{"formula": "cubic Mg2C", "sg": "Fm-3m, No. 225", "xc": "HSE", "theoretical energy band gap [eV]": 1.40}
{"formula": "tetragonal TiSiS", "sg": "P4/nmm, No. 129", "xc": "r2SCAN+rVV10", "theoretical energy band gap [eV]": 0.00}
{"formula": "orthorhombic LiZnScO3", "sg": "Pnma, No. 62", "xc": "HSE", "theoretical energy band gap [eV]": 4.74}
{"formula": "BaTi30Mo6N39", "sg": "Cm", "xc": "r²SCAN", "theoretical energy band gap [eV]": 0.00}